Calculated properties

thorium tin lead sulfide Th2SnPbS6 (space group Pm, monoclinic), 1 + 1 superlattice
functional: HSE06
average distance between Sn and its 6 nearest neighbours: 2.931 Å
average distance between Pb and its 6 nearest neighbours: 2.962 Å

Ge3S2Se2Sn3Te2 (space group Pmm2, orthorhombic), 1 + 1 superlattice
functional: r2SCAN
average distance between Sn and its 6 nearest neighbours: 3.002 Å